YPt5Al2 (I4/mmm), (103) surface, ending in Pt over Pt and Al by r²SCAN => work function 4.70 eV